First-principles data

r2SCAN on r2SCAN+rVV10 geometries gives a surface Mo atom (bonded to O and 10 Mo, and to O and C of the adsorbate; 1.1 Å below the adsorbate-free surface's top heavy atom; one of 2 alike) beside intact adsorbed tricarbonyl(2,3-dimethylbutadiene)ruthenium on Mo(110), with half a layer of O in threefold hollows (2×1) (coverage 0.89 per nm²) (remark: at best metastable, as a reacted form is lower) a net Bader charge of the molybdenum atom in the ground state of 0.61 e, a Bader charge of Mo with the core hole (hole charge included) of 0.15 e and an initial-state ΔBE(Mo 3d5/2) range across like atoms (max − min) of 0.13 eV.